Computed values

amorphous In-Ga-Zn oxide (In:Ga:Zn = 4:2:3), In atom (bonded to 6 O at 2.10 to 2.21 Å), defect-free, quenched sample 4 / r2SCAN with semicore states (remark: such values missed their lab check, which had only other elements; a learned potential made the glass) / ¹¹⁵In C_Q: 126 MHz
hydrolysis of the Ge-Ge bond in GeH2(GeH3)-GeH3 (a cluster model of germanium) in aqueous solution, +3 explicit H2O, pure H2O, direct, no adduct / ωB97M-V/SMD//B3LYP-D4 (remark: this method missed its lab check; no saddle was found, so a constrained structure stands in for it) / electronic energy of the first transition state relative to the separated reactants (Ge-O forms and Ge-Ge breaks): 132.0 kJ/mol
Si-doped InP (F-43m, 3.1×10²⁰ cm⁻³, 1.56% of P sites substituted), without spin-orbit coupling, r2SCAN+rVV10 cell size and shape kept as before doping, periodically spaced neutral dopants / LAK on r2SCAN geometries (remark: the same calculation in HSE06 missed its lab check) / computed hole-induced band gap change in the pristine host (jellium model, equal carrier density): 0.005 eV / upward shift of the absorption onset energy (pristine host, same hole density, uniform neutralising background): 0.213 eV / conductivity effective mass of the undoped host with an equal hole concentration in jellium: 0.539 m0 / unscreened plasma energy E_p of the host crystal with the same hole density compensated by jellium instead of dopant ions: 0.886 eV
one tantalum atom on an unsupported 1T-phase HfS2 monolayer with one sulfur vacancy on the upper side, landing site when arriving from above, periodic 47-atom sheet / HSE06+rVV10 on r2SCAN+rVV10 geometries / highest occupied level relative to vacuum on the atom side: -5.44 eV / LUMO energy relative to the vacuum level on the atom's side: -4.58 eV
the gas-phase dissociative ionization e⁻ + AlH2(SiMe3) → AlH2⁺ + SiMe3 + 2 e⁻ / ωB97M-V//ωB97X-D3(BJ) (remark: not checked against measurements) / thermochemical threshold at 0 K: 9.95 eV
Ge, Ru_Ge defect, defect conc. 1E20/cm³, charge 0 / HSE06 (partly with r2SCAN force constants) + T-matrix and Boltzmann transport (remark: the same calculation in r2SCAN missed its lab check; from a small supercell, whose images affect the defect strongly) / mean rate of pure mass-difference scattering of phonons by defects at 0.5 THz: 0.0016 ns⁻¹ / mean rate of pure mass-difference scattering of phonons by defects at 1 THz: 0.031 ns⁻¹ / mean rate of pure mass-difference scattering of phonons by defects at 1.5 THz: 0.24 ns⁻¹ / mean rate of pure mass-difference scattering of phonons by defects at 2 THz: 2.4 ns⁻¹ / mean rate of pure mass-difference scattering of phonons by defects at 3 THz: 3.9 ns⁻¹ / mean rate of pure mass-difference scattering of phonons by defects at 4 THz: 1.7 ns⁻¹
aqueous-phase silicon–oxygen bond scission by HF2⁻ in silicon oxynitride modeled as the Si(NH2)2(OH)-OSiH3 cluster, 3 extra explicit H2O, [etchant] = 1 M, associative pathway / ωB97M-V/SMD//B3LYP-D4 (remark: this method missed its lab check) / reactant complex (RC) electronic energy relative to infinitely separated reactants: -52.1 kJ/mol / electronic energy change from the separated reactants to the first transition state (forming the Si-F bond): -35.9 kJ/mol / electronic energy of adduct IM1 with respect to the separated reactants: -110.9 kJ/mol / ΔE_el(TS2, Si–O formation) vs. separated reactants: -45.7 kJ/mol / E_el(INT2, adduct) − E_el(separated reactants): -56.6 kJ/mol / electronic energy change from the separate reactants to transition state 3 (2 hydrogen transfers): -48.6 kJ/mol
CuAu-type GaInAs2, Mn_Ga defect, ordered alloy, lowest-energy configuration for each charge state / hybrid DFT (HSE06) (remark: not checked against measurements) / ΔE^f (q = -1, E_F = E_v, hydrostatic, ΔV/V_0 = -1.5%): 29 meV / ΔE^f (q = -1, E_F = E_v, hydrostatic, ΔV/V_0 = +1.5%): -29 meV / E_form(ε_biax = -2%) − E_form(ε_biax = 0), (001) plane, q = -1, E_F = E_V: -6 meV / E_form(ε_biax = +2%) − E_form(ε_biax = 0), (001) plane, q = -1, E_F = E_V: -52 meV / ΔE_form (-1% strain, uniaxial stress ∥ [100] of tetragonal cell, q = -1, E_F at VBM): -38 meV / ΔE_form (+1% strain, uniaxial stress ∥ [100] of tetragonal cell, q = -1, E_F at VBM): -38 meV
unsupported 8-cation-layer (011) slab cleaved from ferroelectric o-ZrO2 (Pca21), polar axis along c, 2 O per surface replaced by 2 F each, per 38 Å² cell / r2SCAN on r2SCAN+rVV10 geometries (remark: not checked against measurements; includes the effect of the field from its faces' net charge; it may have no barrier to the lower form; only metastable) / area-normalized excess energy ΔE/2A (average of both faces, relative to the crystal and free HF and H2O at 0 K): -0.371 J/m² / E_rel w.r.t. bulk monoclinic P21/c, HF(g) and H2O(g) at 0 K: -59.7 meV per cation
α-quartz SiO2 in P3221, C on O's site next to C on O's site, charge 0, atom: C with 1 C at 1.39 Å and 2 Si at 1.87 to 1.89 Å, part of the defect / DFT (r2SCAN) / net Bader charge on C in the ground state: -1.30 e
chlorine incorporated in place of oxygen in an amorphous oxide of In, Ga and Zn in the atomic ratio 1:2:1, fourfold oxygen site, bonds of 1.95 and 1.98 Å to Ga, 2.03 Å to Zn and 2.16 Å to In before defect formation / HSE06 (relaxed in HSE06) (remark: a learned potential made the glass; not checked against measurements; one site in one model) / trap depth E_c − E_t (+/-): -0.48 eV
gaseous IrCl⁻, quartet, anion of: iridium monochloride / r2SCAN-D4//ωB97X-D3(BJ) (remark: a ground state's spin is unsure) / electronic energy difference E(doublet) − E(quartet): 0.22 eV
an adlayer of atomic H on Co/Si-terminated CoSi(100), 1.17 nm² cell / optB88-vdW//rev-vdW-DF2 (remark: not checked against measurements; the surface itself rearranges) / adsorbate formation energy averaged over the layer, 23.9 nm⁻², with the chemical potential set by H2(g): 0.03 eV
clean MgO(100) surface, etch step *Mg + *OH + HBr(g) → *Mg-Br + H2O(g) (HBr turning OH into H2O; once the site has reacted with 1 HBr), 1.41 nm² surface cell / HSE06-D3(BJ)//r2SCAN+rVV10 (remark: not checked against measurements; a barrierless path may exist) / activation barrier relative to the adsorbed reactants: 1.00 eV / ΔE_TS vs. isolated reactants: 0.24 eV / reverse barrier from the adsorbed products: 0.07 eV / overall activation barrier including desorption (largest uphill energy difference from any state to a later one): 1.06 eV
the gas-phase ion-pair formation e⁻ + InCl(AsH3) → In(AsH3)⁺ + Cl⁻ + e⁻ / B2GP-PLYP-D3(BJ)//ωB97X-D3(BJ) (remark: not checked against measurements) / thermochemical threshold at 0 K: 6.15 eV
Al(CH3)3 on the (211) surface of rhodium / optB88-vdW//rev-vdW-DF2 (remark: the same calculation in rev-vdW-DF2 missed its lab check on binding energies; some starts fell apart, so it may be short-lived) / harmonic ΔG_ads at 200 °C, 10 Pa: -0.83 eV / harmonic ΔG_ads at 300 °C, 10 Pa: -0.53 eV / harmonic ΔG_ads at 400 °C, 10 Pa: -0.25 eV
near-interface H interstitial in nitrided SiO2/4H-SiC on the polar faces, 3.5 Å into the amorphous SiO2 from interface 1, the Si face, (0001), of 4H-SiC against nitrided SiO2, bonded to 1 C at charge +1, bonded to 1 Si at charge -1, Fermi level at the VBM of 4H-SiC, against H2 molecules / HISS (remark: one site in one model; its depth differs with its charge; not checked against measurements) / formation energy (q = +1): -2.60 eV / formation energy (q = -1): 4.06 eV
AlN(0001), with NH2 on three in four of the top Al atoms and NH3 on the rest, reaction N-H* + Hf(OiPr)4 → N-Hf(OiPr)3* + iPrOH (Hf(OiPr)4 = tetraisopropoxohafnium), 1.00 nm² cell / HSE06-D3(BJ)//r2SCAN+rVV10 (remark: not checked against measurements; the polar slab has an unscreened field) / reaction energy with the products still adsorbed, referenced to the separated reactants: -1.73 eV / ΔE_r for non-interacting reactants going to non-interacting products: -1.34 eV / desorption energy E_des of the gas-phase product: 0.40 eV
LuAl3 in No. 221, Lu-rich by 0.2 at.% / RPBE + transition-state theory with r2SCAN vibrations (remark: the same calculation in r2SCAN missed its lab check on diffusion in compounds; a lower path may exist) / diffusion activation energy Q at 300 °C for net transport of entire formula units (not tracer diffusion): 1.45 eV / base-10 logarithm of the diffusion coefficient for net transport of the compound as whole formula units, non-tracer, in cm²/s, at 100 °C: -23.0 / base-10 logarithm of the diffusion coefficient for net transport of the compound as whole formula units, non-tracer, in cm²/s, at 300 °C: -16.1 / base-10 logarithm of the diffusion coefficient for net transport of the compound as whole formula units, non-tracer, in cm²/s, at 400 °C: -14.3
hydroxyl-terminated anatase-phase TiO2(001) carrying 4.7 singly coordinated OH groups per nm², after 0.8 OH groups per nm² were each replaced by one F, 1.28 nm² surface cell / r2SCAN+rVV10 (remark: from a provisional projection) / F-Ti ICOHP (avg.), added F attached to 1 Ti: -5.42 eV / average covalent bond order ICOBI between F and Ti for newly added F bonded to 1 Ti: 0.75
monoclinic HfO2 in No. 14, Ru_Hf defect, charge 0, spin 1, about C1 symmetry, nucleus: Ru with 6 O at 1.92 to 2.19 Å, part of the defect and with the most spin / PBEsol on HSE06 geometries (remark: not checked against measurements) / ¹⁰¹Ru NQCC (eQV_zz/h): -206 MHz
the gas-phase reaction Ta(NtBu)Br3 → Ta(NtBu)Br2 + Br / CCSD(T)//PBE0-D3(BJ) / bond dissociation enthalpy (BDE) at 298 K: 409.5 kJ/mol
Si, K_Si defect / r2SCAN with HSE06 band edges / trap level E_t − E_v (+/0): 0.57 eV / donor ionization energy (+/0): 0.57 eV [expt.: Si (Fd-3m): defect level below the conduction band = 0.26 eV (for K, donor), defect level below the conduction band = 0.77 eV (for K, donor)]
GaN (P63mc) with O on 2.08% of the N sites (9.2×10²⁰ cm⁻³), periodic array of neutral dopants, at the undoped r2SCAN lattice, no spin-orbit coupling / HSE06 on r2SCAN geometries (remark: this method missed its lab check) / optical effective mass for E ∥ c (pure host, rigid bands, equal electron count): 0.376 m0 / optical effective mass perpendicular to the c axis (undoped host, rigid bands, same electron concentration): 0.423 m0
CuCl2(001), reaction Cu(DME)* + 2 Cl* → Cu vacancy + CuCl2(DME)(g) (DME = 1,2-dimethoxyethane) at a top Cu atom (originally bonded to 4 Cl), 1.67 nm² cell / r2SCAN+rVV10 (remark: not checked against measurements; a lower magnetic state may exist; a state may be metastable) / desorption energy of the volatile etch product: 2.22 eV
reaction (Cp)* → CHCHCHCHCH* on Si-terminated MnP-type RhSi(011) (axes b < a < c) / harmonic transition-state theory on optB88-vdW//rev-vdW-DF2 (remark: the same calculation in rev-vdW-DF2 missed its lab check on barriers) / base-10 logarithm of the forward reaction rate constant in s⁻¹ at 200 °C: -5.7 / base-10 logarithm of the forward reaction rate constant in s⁻¹ at 300 °C: -2.5 / base-10 logarithm of the forward reaction rate constant in s⁻¹ at 400 °C: -0.2 / common logarithm of the rate constant of the back reaction in s⁻¹ at 300 °C: 3.0
reaction CH3NC(CH3)NC* + O* → CH2NC(CH3)NC* + OH* on the Ru(0001) surface / harmonic transition-state theory on rev-vdW-DF2 (remark: this method missed its lab check on barriers) / log10 of the forward rate constant in s⁻¹ at 200 °C, per site at unit coverages: -0.3 / log10 of the forward rate constant in s⁻¹ at 300 °C, per site at unit coverages: 2.0 / log10 of the forward rate constant in s⁻¹ at 400 °C, per site at unit coverages: 3.6 / log10 of the reverse rate coefficient in s⁻¹ per surface site at 300 °C, for unit coverages of the reacting species: 4.7
gas-phase dissociation BMe2(CH2tBu)⁺ → BMe(CH2tBu) + CH3⁺ / ωB97M-V//ωB97X-D3(BJ) (remark: not checked against measurements) / ΔE_diss(0 K): 5.04 eV
the aqueous cleavage of the Si-O bond of Si(OSiH3)F2-OSiH3 (a cluster model of SiO2) by acetic acid, 3 further explicit waters, etchant at 1 mol/L, associative path / r2SCAN-D4/SMD//B3LYP-D4 (remark: this method missed its lab check; in ωB97M-V/SMD it lies below a neighboring minimum, so is no barrier from that side) / free energy of the Si–O bond-forming transition state TS1 relative to the isolated reactants at 25 °C: 39.8 kJ/mol
germanium dangling bond back-bonded to three germanium atoms near the interface of HfO2 with Ge(001), 0.7 Å into the Ge from interface 2, the lower (001) face of Ge against HfO2, total charge +1, reaction: Ge-H + H in a bond of the channel → bare Ge + H2 / DFT (r2SCAN) (remark: one path at one site in one model; an end point may not be fully relaxed; may include a change elsewhere in the stack; more than one step, with one saddle converged; the reactants have a lower arrangement; not checked against measurements) / ΔE‡ (forward): 0.91 eV
F⁻ + TaHF3⁺ ion-pair channel of gas-phase TaHF4 under electron impact / ωB97M-V//ωB97X-D3(BJ) (remark: not checked against measurements) / thermochemical threshold at 0 K: 10.36 eV
wurtzite-structure GaN containing 25 at.% calcium and 25 at.% titanium relative to total cations, fully relaxed, single Ga24Ca12Ti12N48 SQS / r2SCAN+rVV10 / average AIM (Bader) charge of Ga: 1.63 e / average AIM (Bader) charge of Ca: 1.46 e / average AIM (Bader) charge of Ti: 2.00 e / average AIM (Bader) charge of N: -1.68 e